Calculated properties

According to hybrid DFT (HSE06), trigonal B5AlP5As (P3m1) (-3% [11-20] uniaxial strain) has a density of states within about 0.4 eV of the Fermi level of 0.065 states/eV per atom. At the DFT (PBEsol) level, Cr2NiIr5 (I4/mmm) shows a bulk modulus of 324 GPa. At the N12 level, monoclinic Ga4SbAs3 (Cm) (+3% strain along [001], no Poisson relaxation) shows an energy relative to the unstrained cell of 7.113 meV/atom and a uniaxial stress, positive in tension of 3.334 GPa. According to TM, trigonal Fe5RhPt2 (P3m1) has a net moment of 1.88 μB/atom. At the DFT (r2SCAN) level, orthorhombic Sc4AsSe3 (Cmmm) shows a volume of 20.6 Å³/atom. At the DFT (PBEsol) level, hexagonal Sc2AsSb (P63/mmc) shows a density of states within about 0.2 eV of the Fermi level of 0.270 states/eV per atom, a shear modulus (Hill average) of 45.99 GPa, a Young's modulus (Hill average) of 116.2 GPa, an elastic constant C11 of 122.0 GPa, an elastic constant C12 of 51.12 GPa and an elastic constant C13 of 64.32 GPa. At the TASK level, rhombohedral Sn2Ge5Se7 (R-3m) (remark: doubtful: the gap is so narrow that the bands may be crossed or inverted) shows a calculated smallest direct gap of 0.108 eV. At the DFT (r2SCAN) level, trigonal NbWAl10 (P312) shows a bulk modulus of 129 GPa.